Crystal, Space group, System, Functional, Remark, Residual electrical resistivity [μΩ-cm], Ratio of residual resistivity ρ_0 to defect content [μΩ cm per % of sites]
Al, Fm-3m, "randomly placed interstitial H atoms, 2.9 per 100 lattice sites, atoms at rest, averaged over directions", r²SCAN + Kubo-Greenwood on PBEsol geometries, not checked against measurements, 2.6, 0.90